First-principles data

Formula & Case & Method & Remark & Hf 4f7/2 BE (vs. E_vac of the adsorbate-free surface, one-point calibration to experiment) [eV] \\
\hline
bare monoclinic HfO2(001) & surface Hf atom (bonded to 6 O, and to O of the adsorbate; 1.2 Å below the adsorbate-free surface's top heavy atom) beside intact adsorbed CO2, coverage 0.95 per nm² & HSE06 ΔSCF on r²SCAN+rVV10 geometries & its lab check passed, but had no case like this; the surface is metastable, as it has a lower form; its calibration, in a metal, may not carry over; less sure for a transition metal in a compound & 22.43 \\